DFT results

HSE predicts that a neutral Al interstitial in Al4Se3S (P3m1) (32-atom cell) (remark: doubtful) has a net magnetic moment of the simulation cell (spin only) of 0.000 Bohr magnetons and a largest atomic spin magnetic moment of 0.000 Bohr magnetons. GGA-PBE predicts that O substituting for N (site 2 of 4) in TiMoN2 (P3m1) (6.25% O) (remark: doubtful) has a net magnetic moment of the simulation cell (spin only) of 0.992 Bohr magnetons and a largest atomic spin magnetic moment of 0.124 Bohr magnetons. GGA-PBEsol predicts that Hf_Ta in Li2TaNbO6 (R3) (substitution level 1/4) (remark: doubtful) has a net magnetic moment of the simulation cell (spin only) of 0.999 Bohr magnetons and a largest atomic spin magnetic moment of 0.096 Bohr magnetons. RPBE+U predicts that Ti substituting for In in LiInO2 (I41/amd) (12.5% Ti) (remark: doubtful) has a net magnetic moment of the simulation cell (spin only) of 0.293 Bohr magnetons and a largest atomic spin magnetic moment of 0.231 Bohr magnetons.